Calculated properties

Within r2SCAN0, Ag2Nb(S2)(P2S6) (Pnma) (on the r2SCAN structure) is found to have a calculated min. direct gap of 3.59 eV.